DFT results

Task: estimate the r²SCAN+rVV10 result for a (111)-oriented surface of PbBiTeI3 (P-4m2).
Answer: surface energy 0.25 J/m2